NbRuTaW (F-43m) | DFT-LDA (remark: without LO-TO splitting) | highest optical phonon frequency at Γ 247 cm-1